Simulation summary

| crystal | space group | case | method | result |
|---|---|---|---|---|
| NpN | Fm-3m | neutral N vacancy, 32-atom cell | DFT-PBEsol | density of states within about 0.4 eV of the Fermi level 2.056 states/eV per atom; spin polarisation near the Fermi level 68.44 %; net spin moment of the cell 45 μB; largest spin moment on one atom 2.450 μB |
| W₂Si₁₀C₁₁N | P1 | - | r2SCAN-L | density of states within about 0.4 eV of the Fermi level 0.410 states/eV per atom |
| Ti₃TaAl₈ | Amm2 | - | DFT-HSE06 | density of states within about 0.4 eV of the Fermi level 0.278 states/eV per atom |
| Cu₉Zn₂Ge | P4/mmm | neutral Cu-site vacancy (V_Cu) (site 2 of 4), supercell of 48 atoms | r2SCAN+D3(BJ)-ATM | density of states within about 0.4 eV of the Fermi level 0.279 states/eV per atom |